When trigonal BaSr2Zr2PbO9 in P3m1 is calculated with DFT-HSE06, the calculated band gap is 4.82 eV.